Simulation summary

O10 Sb3 Sn2 (C2/m) by DFT (LDA) → density of states N(E) averaged over approximately EF ± 0.4 eV 0.193 states/eV per atom
Ge1 S7 Sn3 Te1 (P3m1), on the lattice of HfSn3S7Te by SOGGA → density of states N(E) averaged over approximately EF ± 0.4 eV 0.177 states/eV per atom
Co2 Ge1 Nb2 Si1 (Pmc2₁), at 16 GPa by TM → density of states N(E) averaged over approximately EF ± 0.4 eV 0.495 states/eV per atom
W-Pd-Cu compound WPd₂Cu (Fmmm) by OFR2 → density of states N(E) averaged over approximately EF ± 0.4 eV 0.753 states/eV per atom